Calculated properties

Crystal, Case, Method, Remark, Activation barrier (from the adsorbed state) [eV], Transition-state energy (relative to the separated reactants) [eV], Overall barrier (largest rise from any state to a later one) [eV]
bare InP(110), "etch step COF2(g) → COF (on 1 P) + F (on 1 In) (COF2 breaking its C-F bond), 1.47 nm² cell", HSE06-D3(BJ)//r2SCAN+rVV10, not checked against measurements; the path starts from an adduct; the saddle covers only a later part of the step, 0.13, -0.37, 0.13